First-principles data

Formula, Case, Functional, Remark, "Relative energy (references: bulk monoclinic P21/c and free H2O, 0 K) [meV per cation]", E − E_min (E_min: lowest energy found for this film) [meV per cation]
"free-standing ZrO2 slab (parent phase: tetragonal P42/nmc, orientation: (110), cation layers: 6)", "indexed on a 3.6 × 3.6 × 5.2 Å cell, with 1 H2O taken up on each face per 26 Å² cell", r2SCAN+rVV10, not checked against measurements; it may have no barrier to the lower form; only metastable, 318.6, 130